Calculations on Ca1 Pd5 Si2 Y1 (No. 123) with r2SCAN yield an average Bader volume per Ca atom of 11.7 Å3, an average Bader volume per Y atom of 14.7 Å3, an average Bader volume per Pd atom of 19.7 Å3 and an average Bader volume per Si atom of 14.3 Å3. Calculations on Sr3Rh4Sb4 (Immm) with r2SCAN yield a Bader partial charge averaged over Sr sites of 1.42 e, a Bader partial charge averaged over Rh sites of -0.78 e and a Bader partial charge averaged over Sb sites of -0.28 e. Calculations on Co2 Cu1 Pd1 Pt4 (No. 99) with r2SCAN yield a size of the Cu NMR quadrupolar coupling CQ of 2.16 MHz and a highest NQR transition frequency for Cu of 1.08 MHz. With r2SCAN+rVV10 shifted to the HSE06 gap, we obtain for Ca2Ga2Se2S3 (P-3m1) a refractive index for 589 nm light polarised normal to the c axis of 2.49 and a refractive index for 589 nm light polarised parallel to the c-axis of 2.46.